Simulation summary

DFT (r2SCAN) predicts that the CdSnZn$_2$Te$_4$ (1 0 0) surface in I$\bar{4}$ (d$_{slab}$ = 16.3 Å) has a surface energy of 0.24 J m-2.

DFT (PBEsol) gives a neutral Zn vacancy (site 1 of 2) in MgCd2ZnO4 in Cm (32-atom cell, from the pure elements) a formation enthalpy of 5.64 eV.

optB88-vdW predicts that W$_4$Ge$_3$Si$_5$ in Amm2 has a DOS within ~0.4 eV of E$_F$ of 0.184 states/eV per atom.

DFT (PBEsol) gives a neutral Ge vacancy (next to 1 Si and 3 Sn) in SnGe3Si in P1 (30-atom cell) an average outward breathing displacement of the defect's nearest neighbours of -0.457 angstrom and a maximum host-atom displacement of 1.053 angstrom.

DFT (PBEsol) gives the (001) surface of AgCuO2 in P21/c (4.8 Å film) a surface energy of 0.80 J m-2.

hybrid DFT (HSE06) predicts that NbSnS$_2$Se$_2$ in P$\bar{3}$m1 has a DOS within ~0.4 eV of E$_F$ of 0.253 states/eV per atom.

DFT (PBEsol) gives the (11-20) surface of HgZn4S2Te3 in R3m (4.1 Å film) a computed minimum vertical band gap of 2.265 eV.

DFT (LDA) predicts that the TiCoP (0 0 1) surface in Pnma (d$_{slab}$ = 6.8 Å) has a computed E$_{gap}$ of 0.00 eV.

hybrid DFT (HSE06) predicts that the (110) surface of FeNiZn2 in P4/mmm (3.7 Å film) has a computed E$_{gap}$ of 0.00 eV.

PET-MAD-S 1.6 (machine-learned potential) gives Hg$_4$Sn$_2$SiGeAs$_8$ in Amm2 a G$_{VRH}$ of 25.20 GPa, a VRH Young's modulus of 66.45 GPa, a frequency of the highest optical mode at Γ in the computed cell of 364.1 1/cm, a mixing enthalpy with respect to I$\bar{4}$2m Hg$_2$SnSiAs$_4$ and I$\bar{4}$2m Hg$_2$SnGeAs$_4$ of 0.644 meV per atom, a ν (Hill average) of 0.318 and a longitudinal wave speed c$_L$ in a polycrystal of 3.734 km/s.

optB88-vdW predicts that the (100) surface of Na2PdSe2 in Cmc21 (5.5 Å film) has a workfunction of 4.20 eV.

PBEsol+DMFT predicts that ZrFeNi4 in F-43m has a computed E$_{gap}$ of 0.00 eV.

DFT (PBEsol) predicts that the $\mathrm{Re_{Mo}}$ defect in Ta$_7$Mo in P4/mmm (1 of 4 replaced) has a substitutional energy of -0.57 eV.

DFT (PBEsol) gives La$_6$Rh$_2$CoAu in R3 an a-axis lattice constant of 7.036 angstrom and a cell length c of 19.60 angstrom.

DFT (LDA) gives a (1 1 0) slab of cadmium(II) oxide (CdO) in I4/mcm (d$_{slab}$ = 10.8 Å) a computed E$_{gap}$ of 0.00 eV. In the lab, bulk CdO (phase not stated) shows a band gap of 0.84 eV (indirect).

DFT (LDA) gives the $\mathrm{Bi_{Hf}}$ defect in hafnium germanate (HfGeO$_4$) in C2/c (1 of 4 replaced) (remark: doubtful: it includes the strain energy of another functional's geometry) a substitutional energy of 8.61 eV.

r2SCAN+rVV10 predicts that the (100) surface of Co2PtNi3Al6 in P2/m (6.1 Å film) has a workfunction of 4.76 eV.

MS-PBEl predicts that Zr substituting for Fe in Fe3Ge in Pm-3m (16.7% Zr) has a DOS within ~0.4 eV of E$_F$ of 0.695 states/eV per atom, a spin polarization around the Fermi energy of -18.89 %, a net spin magnetisation per cell of 8.34 Bohr magnetons and a highest spin moment of any atom of 2.648 Bohr magnetons.

DFT (PBEsol) predicts that Y$_6$As$_2$SbBi$_3$ in P$\bar{1}$ has a DOS within ~0.4 eV of E$_F$ of 0.200 states/eV per atom.

DFT (r2SCAN) predicts that the $\mathrm{H_{i}}^{0}$ defect in vanadia (V$_2$O$_5$) in Fdd2 (calculated in a cell of 28 atoms) has a net spin magnetisation per cell of 1 Bohr magnetons and a highest spin moment of any atom of 0.637 Bohr magnetons.

MACE-MPA-0 (machine-learned potential) predicts that the (010) surface of ScHf2NiCu2Al3 in Amm2 (11.1 Å film) has a surface energy of 2.00 J m-2.

DFT (PBEsol) gives Hf2Zr2N3 in C2/m a Θ$_D$ (elastic) of 474.7 K.

r2SCAN+rVV10 gives Cr substituting for Mn in V3MnGa2C2 in P3m1 (1 in 4) a DOS within ~0.4 eV of E$_F$ of 0.477 states/eV per atom, a spin polarization around the Fermi energy of -5.95 % and a highest spin moment of any atom of 2.835 Bohr magnetons.

r2SCAN+SOC predicts that the SrMgAu$_2$Ge$_2$ (11$\bar{2}$0) surface in P$\bar{3}$m1 (d$_{slab}$ = 4.4 Å) has a DOS within ~0.2 eV of E$_F$ of 0.286 states/eV per atom.

DFT (PBEsol) predicts that Zr$_4$AlN$_2$ in Cmcm has a DOS within ~0.4 eV of E$_F$ of 0.412 states/eV per atom, a G$_{VRH}$ of 98.47 GPa, a VRH Young's modulus of 247.7 GPa and a ν (Hill average) of 0.258.

vdW-DF3-opt2 predicts that the Ta$_3$MoSi$_2$ (1 1 0) surface in Fmm2 (d$_{slab}$ = 4.3 Å) (remark: doubtful: it includes the strain energy of another functional's geometry) has a surface energy of 2.48 J m-2.

r2SCAN+SOC predicts that Ti$_{13}$Si$_3$ in Pmm2 has a DOS within ~0.4 eV of E$_F$ of 0.961 states/eV per atom.

hybrid DFT (HSE06) predicts that Sr2HgGe in Fm-3m has a computed minimum vertical band gap of 0.398 eV.

DFT (PBEsol) predicts that the SrMgIn$_3$ (1 0 0) surface in I$\bar{4}$m2 (d$_{slab}$ = 9.3 Å) has a surface energy of 0.75 J m-2.

DFT (r2SCAN) gives an ultrathin sheet of NbMoS$_3$Se in Pm (layer count 2) (remark: doubtful) a workfunction of 6.00 eV.

DFT (r2SCAN) gives the (101) surface of VMo4Ir5 in P4/mmm (10.8 Å film) an average nearest-neighbor distance of 2.617 angstrom, a separation of the film's two opposite outermost atomic planes of 10.14 angstrom and a minimum nearest-neighbour distance of 2.503 angstrom.

DFT (r2SCAN) predicts that a (1 1 0) slab of ferrous fluoride (FeF$_2$) in C2/m (d$_{slab}$ = 12.0 Å) (remark: not the ground state) has a magnetic moment per atom of 1.33 μB/atom.